## low-density a-InGaZnO<sub>4</sub> model with ρ = 4.75 g·cm⁻³, O atom (bonded to 1 In and 3 Zn; 3.95 Å from the defect) at interstitial H (charge +1; as a hydroxyl; nearest metals In at 2.6 Å, In at 2.7 Å, Zn at 3.0 Å, Zn at 3.6 Å and Zn at 3.8 Å)
r2SCAN meta-GGA results
remark: such values missed their lab check; a learned potential made the glass
C_Q (e²qQ/h) of ¹⁷O: -1.74 MHz
EFG asymmetry parameter η: 0.37